DFT results

Within PBEsol on HSE06 geometries, an As<sub>N</sub>-P<sub>N</sub> pair in GaN (gallium nitride) (charge +1, spin 1/2, about C1 symmetry, nucleus: Ga with 2 N at 1.87 Å, 1 P at 2.23 Å and 1 As at 2.30 Å, 2.3 Å from the atom with the most spin) (remark: the sign means little, as η is near 1) is found to have a ⁶⁹Ga nuclear quadrupole coupling eQV_zz/h of 33.2 MHz.